Computed values

crystal & symmetry & system & method & remark & work function Φ [eV] & measured \\
\hline
TiMoC2 & R-3m & (10-10) surface, 4.4 Å film & PW91 & - & 4.4 & - \\
MoAl5 & P6322 & (10-10) surface, 12.8 Å film & r2SCAN meta-GGA & - & 4.1 & - \\
Al$_2$NbRu & I$\bar{4}$m2 & (100) surface plane, 7.9 Å thin film & GGA-PBEsol & - & 4.4 & - \\
NiZr$_2$ & I4/mcm & (101) surface plane, 10.0 Å thin film & r2SCAN meta-GGA & - & 3.5 & - \\
Cd$_3$Pd & Pm$\bar{3}$m & (111) surface plane, 7.2 Å thin film & GGA-PBEsol & - & 4.4 & - \\
CoNbPb & F$\bar{4}$3m & (110) surface plane, 4.2 Å thin film & GGA-PBEsol & - & 4.2 & - \\
copper & - & (001) slab, ≈14 Å thick, Cu → Ru substitution at the outermost Cu sites & r²SCAN+rVV10 & - & 5.4 & - \\
Mo$_3$N$_4$Ta & - & (10$\bar{1}$0) slab, ≈7 Å thick, N → P substitution at the outermost N sites & r²SCAN+D3(BJ)+SOC & - & 5.1 & - \\
WC-type niobium nitride & - & (11$\bar{2}$0) surface plane, 10.3 Å thin film & GGA-PBEsol & - & 4.1 & NbN (phase not stated): work function = 3.92 eV \\
NbZn$_3$ & - & (111) slab, ≈9 Å thick, Zn → Cd substitution at the outermost Zn sites & DFT-LDA & - & 4.4 & - \\
dimolybdenum nitride & R$\bar{3}$m & (11$\bar{2}$0) surface plane, 5.8 Å thin film & r2SCAN meta-GGA & - & 4.0 & Mo2N (phase not stated): work function = 5.33 eV \\
Si$_4$VW & Cmmm & (100) surface plane, 11.2 Å thin film & r2SCAN meta-GGA & - & 4.1 & - \\
GeSiTi & F222 & (110) surface plane, 8.5 Å thin film & RPBE & - & 3.9 & - \\
CoNiSi4 & C2/m & (100) surface, 18.5 Å film & GGA-PBEsol & - & 5.0 & - \\
NiAs-type CuSn & - & (10$\bar{1}$0) surface plane, 3.5 Å thin film & GGA-PBE & - & 4.1 & - \\
Fe$_5$Ni & Cmmm & (010) surface plane, 7.8 Å thin film & AM05 & - & 4.6 & - \\
C$_2$HfTa & P4/mmm & (110) surface plane, 11.3 Å thin film & GGA-PBE & - & 3.4 & - \\
platinum dialuminide & I4/mcm & (100) surface plane, 9.1 Å thin film & GGA-PBE & - & 4.3 & - \\
As$_2$CaCoNi & I$\bar{4}$m2 & (100) surface plane, 6.0 Å thin film & GGA-PBEsol & - & 4.0 & - \\
Fe$_2$PdPt & Pmmm & (110) surface plane, 6.5 Å thin film & GGA-PBE & - & 4.8 & - \\
iron diantimonide & Pnnm & (001) surface plane, 6.2 Å thin film & r2SCAN meta-GGA & doubtful & 4.3 & - \\
MoTa & Cmmm & (100) surface plane, 8.0 Å thin film & GGA-PBE & - & 3.9 & - \\
SrPtSi & P213 & (001) surface, 6.5 Å film & GGA-PBE & - & 3.4 & - \\
rock salt titanium carbide & - & (110) surface plane, 12.3 Å thin film & GGA-PBE & - & 3.9 & work function = 3.7 eV ((110) face) \\